We ran r2SCAN meta-GGA on monoclinic Tl2Cr2US6 in No. 12 and found that its conduction-band density-of-states effective mass is 1.7 mₑ, its conduction band effective density of states Nc at 300 K is 5.7e+19 per cm³, its energy of the next same-spin conduction band above the lowest conduction band is 0.07 eV, its hole mass is 4.3 mₑ, its hole density-of-states effective mass is 4.4 mₑ and its effective density of states in the valence band at 300 K is 2.3e+20 per cm³.
We ran r²SCAN+rVV10 on monoclinic CsBeBr3 in No. 12 and found that its conduction-band density-of-states effective mass is 0.34 mₑ, its conduction band effective density of states Nc at 300 K is 5e+18 per cm³, its energy difference between the first and second conduction bands is 0.25 eV, its hole mass is 4.2 mₑ, its hole density-of-states effective mass is 9.1 mₑ and its effective density of states in the valence band at 300 K is 6.9e+20 per cm³.
When KNa5Se3 in Cmcm is calculated with r²SCAN+rVV10, the conduction-band density-of-states effective mass is 0.26 mₑ, the conduction band effective density of states Nc at 300 K is 3.4e+18 per cm³, the energy difference between the first and second conduction bands is 1.23 eV, the hole mass is 2.5 mₑ, the hole density-of-states effective mass is 6.0 mₑ and the effective density of states in the valence band at 300 K is 3.7e+20 per cm³.
When monoclinic Ca2CoScO6 in No. 14 is calculated with r²SCAN+U, the conduction-band density-of-states effective mass is 2.1 mₑ, the conduction band effective density of states Nc at 300 K is 7.4e+19 per cm³, the energy of the next same-spin conduction band above the lowest conduction band is 0.02 eV, the hole mass is 8.5 mₑ, the hole density-of-states effective mass is 14 mₑ and the effective density of states in the valence band at 300 K is 1.3e+21 per cm³.
When rhombohedral Na4TaNb3N8 in No. 166 is calculated with r2SCAN meta-GGA, the conduction-band density-of-states effective mass is 1.2 mₑ, the conduction band effective density of states Nc at 300 K is 3.5e+19 per cm³, the energy difference between the first and second conduction bands is 0.00 eV, the hole mass is 0.41 mₑ, the hole density-of-states effective mass is 1.5 mₑ and the effective density of states in the valence band at 300 K is 4.4e+19 per cm³.
When monoclinic Rb2Er2ZrS6 in No. 12 is calculated with r²SCAN+rVV10, the conduction-band density-of-states effective mass is 1.2 mₑ, the conduction band effective density of states Nc at 300 K is 3.4e+19 per cm³, the energy difference between the first and second conduction bands is 0.32 eV, the hole mass is 0.82 mₑ, the hole density-of-states effective mass is 1.9 mₑ and the effective density of states in the valence band at 300 K is 6.6e+19 per cm³.
We ran r²SCAN+rVV10 on rhombohedral K8HBr3Cl4 in No. 166 and found that its conduction-band density-of-states effective mass is 0.65 mₑ, its conduction band effective density of states Nc at 300 K is 1.3e+19 per cm³, its energy difference between the first and second conduction bands is 0.78 eV, its hole mass is 21 mₑ, its hole density-of-states effective mass is 18 mₑ and its effective density of states in the valence band at 300 K is 1.9e+21 per cm³.
When orthorhombic TlPdUSe3 in No. 63 is calculated with r²SCAN+rVV10, the conduction-band density-of-states effective mass is 7.6 mₑ, the conduction band effective density of states Nc at 300 K is 5.3e+20 per cm³, the energy of the next same-spin conduction band above the lowest conduction band is 0.00 eV, the hole mass is 2.3 mₑ, the hole density-of-states effective mass is 5.2 mₑ and the effective density of states in the valence band at 300 K is 3e+20 per cm³.
We ran r²SCAN+rVV10 on C8H12CuN6O8 in P21/c and found that its conduction-band density-of-states effective mass is 18 mₑ, its conduction band effective density of states Nc at 300 K is 1.9e+21 per cm³, its energy of the next same-spin conduction band above the lowest conduction band is 0.98 eV, its hole mass is 26 mₑ, its hole density-of-states effective mass is 11 mₑ and its effective density of states in the valence band at 300 K is 9.8e+20 per cm³.
When monoclinic BaLa3Mn4O10 in No. 9 is calculated with r²SCAN+U, the conduction-band density-of-states effective mass is 4.2 mₑ, the conduction band effective density of states Nc at 300 K is 2.2e+20 per cm³, the energy of the next same-spin conduction band above the lowest conduction band is 0.00 eV, the hole mass is 0.49 mₑ, the hole density-of-states effective mass is 1.2 mₑ and the effective density of states in the valence band at 300 K is 3.3e+19 per cm³.
We ran r2SCAN meta-GGA on orthorhombic CaTi2O2(PO4)2 in No. 43 and found that its conduction-band density-of-states effective mass is 3.0 mₑ, its conduction band effective density of states Nc at 300 K is 1.3e+20 per cm³, its energy difference between the first and second conduction bands is 0.09 eV, its hole mass is 1.7 mₑ, its hole density-of-states effective mass is 1.8 mₑ and its effective density of states in the valence band at 300 K is 6e+19 per cm³.
We ran r2SCAN meta-GGA on NaSn2(AsO4)3 in R-3c and found that its conduction-band density-of-states effective mass is 0.35 mₑ, its conduction band effective density of states Nc at 300 K is 5.3e+18 per cm³, its energy difference between the first and second conduction bands is 1.76 eV, its hole mass is 2.3 mₑ, its hole density-of-states effective mass is 2.6 mₑ and its effective density of states in the valence band at 300 K is 1e+20 per cm³.
We ran r²SCAN+rVV10 on Fr2Mg2Te3 in C2/m and found that its conduction-band density-of-states effective mass is 0.23 mₑ, its conduction band effective density of states Nc at 300 K is 2.7e+18 per cm³, its energy difference between the first and second conduction bands is 0.81 eV, its hole mass is 1.4 mₑ, its hole density-of-states effective mass is 2.5 mₑ and its effective density of states in the valence band at 300 K is 1e+20 per cm³.
We ran r²SCAN+U+rVV10 on tetragonal Rb2VCl4F in No. 123 and found that its conduction-band density-of-states effective mass is 20 mₑ, its conduction band effective density of states Nc at 300 K is 2.3e+21 per cm³, its energy of the next same-spin conduction band above the lowest conduction band is 1.26 eV, its hole mass is 18 mₑ, its hole density-of-states effective mass is 12 mₑ and its effective density of states in the valence band at 300 K is 1.1e+21 per cm³.
We ran r²SCAN+rVV10 on orthorhombic AsOF in No. 33 and found that its conduction-band density-of-states effective mass is 2.3 mₑ, its conduction band effective density of states Nc at 300 K is 8.7e+19 per cm³, its energy difference between the first and second conduction bands is 0.00 eV, its hole mass is 1.8 mₑ, its hole density-of-states effective mass is 2.1 mₑ and its effective density of states in the valence band at 300 K is 7.7e+19 per cm³.
When monoclinic AsSeS in No. 4 is calculated with r²SCAN+rVV10, the conduction-band density-of-states effective mass is 2.0 mₑ, the conduction band effective density of states Nc at 300 K is 7.3e+19 per cm³, the energy difference between the first and second conduction bands is 0.10 eV, the hole mass is 1.0 mₑ, the hole density-of-states effective mass is 2.0 mₑ and the effective density of states in the valence band at 300 K is 7e+19 per cm³.
When C18H13Cl2NO2 in P-1 is calculated with r²SCAN+rVV10, the conduction-band density-of-states effective mass is 6.3 mₑ, the conduction band effective density of states Nc at 300 K is 4e+20 per cm³, the energy difference between the first and second conduction bands is 0.07 eV, the hole mass is 12 mₑ, the hole density-of-states effective mass is 8.3 mₑ and the effective density of states in the valence band at 300 K is 6e+20 per cm³.
When monoclinic Na3Ce2NpN6 in No. 12 is calculated with r2SCAN meta-GGA, the conduction-band density-of-states effective mass is 20 mₑ, the conduction band effective density of states Nc at 300 K is 2.3e+21 per cm³, the energy difference between the first and second conduction bands is 0.33 eV, the hole mass is 2.0 mₑ, the hole density-of-states effective mass is 5.5 mₑ and the effective density of states in the valence band at 300 K is 3.3e+20 per cm³.
We ran r²SCAN+rVV10 on triclinic (N2H5)4(P4O12) in No. 2 and found that its conduction-band density-of-states effective mass is 0.89 mₑ, its conduction band effective density of states Nc at 300 K is 2.1e+19 per cm³, its energy difference between the first and second conduction bands is 1.37 eV, its hole mass is 11 mₑ, its hole density-of-states effective mass is 9.3 mₑ and its effective density of states in the valence band at 300 K is 7.2e+20 per cm³.
When triclinic C30H40S2 in No. 2 is calculated with r²SCAN+rVV10, the conduction-band density-of-states effective mass is 3.3 mₑ, the conduction band effective density of states Nc at 300 K is 1.5e+20 per cm³, the energy difference between the first and second conduction bands is 0.46 eV, the hole mass is 2.8 mₑ, the hole density-of-states effective mass is 4.6 mₑ and the effective density of states in the valence band at 300 K is 2.5e+20 per cm³.
When tetragonal Zn2GeSiN4 in No. 82 is calculated with r2SCAN meta-GGA, the conduction-band density-of-states effective mass is 0.27 mₑ, the conduction band effective density of states Nc at 300 K is 3.4e+18 per cm³, the energy difference between the first and second conduction bands is 0.88 eV, the hole mass is 1.6 mₑ, the hole density-of-states effective mass is 5.0 mₑ and the effective density of states in the valence band at 300 K is 2.8e+20 per cm³.
We ran r²SCAN+rVV10 on monoclinic In3SbTe6 in No. 11 and found that its conduction-band density-of-states effective mass is 0.36 mₑ, its conduction band effective density of states Nc at 300 K is 5.4e+18 per cm³, its energy difference between the first and second conduction bands is 0.02 eV, its hole mass is 0.50 mₑ, its hole density-of-states effective mass is 1.3 mₑ and its effective density of states in the valence band at 300 K is 3.6e+19 per cm³.
When monoclinic K3Ho2ErSe6 in No. 12 is calculated with r²SCAN+rVV10, the conduction-band density-of-states effective mass is 1.3 mₑ, the conduction band effective density of states Nc at 300 K is 3.9e+19 per cm³, the energy difference between the first and second conduction bands is 0.39 eV, the hole mass is 0.68 mₑ, the hole density-of-states effective mass is 1.3 mₑ and the effective density of states in the valence band at 300 K is 3.9e+19 per cm³.
We ran r2SCAN meta-GGA on LiCr5Se8 in Cm and found that its conduction-band density-of-states effective mass is 2.8 mₑ, its conduction band effective density of states Nc at 300 K is 1.2e+20 per cm³, its energy of the next same-spin conduction band above the lowest conduction band is 0.09 eV, its energy separation to the opposite-spin conduction band minimum is 0.59 eV, its hole mass is 2.9 mₑ and its hole density-of-states effective mass is 4.4 mₑ.